Calculated properties

Crystal, Symmetry, System, Theory, Result
alpha-MnAs(0001) surface, P6_3/mmc, "terminated by half a plane of Mn, with As beneath", r²SCAN, sphere-integrated magnetisation of the outermost manganese atoms 4.00 μ_B
rhombohedral RhZnF6(01-12) surface, R-3, "F-terminated, with 2 F beneath", r²SCAN, sphere-integrated magnetisation of the outermost rhodium atoms 0.56 μ_B
hexagonal EuCl3O12(11-20) surface, P6_3/m, "O-terminated, with 2 O, half a plane of Cl2O2, 2 O, Cl, 2 O and Cl beneath", r²SCAN, sphere-integrated magnetisation of the outermost europium atoms 6.11 μ_B
orthorhombic Al2PtCe(010) surface, Cmcm, "Ce-terminated, with 2 Al beneath", r²SCAN, sphere-integrated magnetisation of the outermost cerium atoms 1.16 μ_B
orthorhombic SnFeAg2Se4(100) surface, Pmn2_1, "terminated by half a plane of Ag2Se2, with FeSnSe2 beneath", r²SCAN+rVV10, sphere-integrated magnetisation of the outermost iron atoms 3.41 μ_B
tetragonal Cr2EuAs2(101) surface, I4/mmm, "As-terminated, with Cr beneath", r²SCAN, sphere-integrated magnetisation of the outermost chromium atoms 3.29 μ_B; sphere-integrated magnetisation of the outermost europium atoms 6.76 μ_B
trigonal IrSnCaO6(0001) surface, P-31c, "terminated by half a plane of Ca, with 3 O beneath", r²SCAN, sphere-integrated magnetisation of the outermost iridium atoms 1.04 μ_B
tetragonal Ga5Mn2Sc(103) surface, I4/mmm, "terminated by half a plane of Ga, with half a plane of Sc, half a plane of Ga and Mn beneath", r²SCAN, sphere-integrated magnetisation of the outermost manganese atoms 3.94 μ_B
hexagonal Fe6NbGe6(10-11) surface, P6/mmm, "terminated by 2 Ge, with 3 Fe beneath", r²SCAN, sphere-integrated magnetisation of the outermost iron atoms 2.77 μ_B
C10H10Cl4MnN2, C2/c, "(22-1) surface, ending in H (out of HCl) over half a plane of H, Cl (out of HCl) and CH", r²SCAN+rVV10, sphere-integrated magnetisation of the outermost manganese atoms 4.32 μ_B
monoclinic Ti2Te3(10-1) surface, P2_1/m, "Te-terminated, with Te and TiTe beneath", r²SCAN+rVV10, sphere-integrated magnetisation of the outermost titanium atoms 0.81 μ_B
CoC2O4·2H2O, C2/c, "(100) surface, ending in H over O", r²SCAN+U+rVV10, sphere-integrated magnetisation of the outermost cobalt atoms 2.63 μ_B
C22H18CuLu2N2O18, P-1, "(01-1) surface, ending in H (out of CH) over 3 H (out of CH4), C, CH (out of CH4), C (out of CH) and H", r²SCAN+rVV10, sphere-integrated magnetisation of the outermost copper atoms 0.67 μ_B
orthorhombic AlGdO3(121) surface, Imma, "terminated by 2 O, with O beneath", r²SCAN, sphere-integrated magnetisation of the outermost gadolinium atoms 6.84 μ_B
C15 Co2Nb(110) surface, Fd-3m, "terminated by half a plane of Co, with NbCo beneath", r²SCAN, sphere-integrated magnetisation of the outermost cobalt atoms 2.02 μ_B
Cr3Si, Pm-3n, "(110) surface, ending in half a plane of Cr over Cr and Si", r²SCAN, sphere-integrated magnetisation of the outermost chromium atoms 2.77 μ_B